Calculated properties

HSE06 gives a silicon-for-phosphorus substitution (Si_P) (next to 4 Al) in trigonal Al2GaInP4 [P3m1] (with 25% silicon) a calculated energy gap between occupied and unoccupied states of 0.000 eV.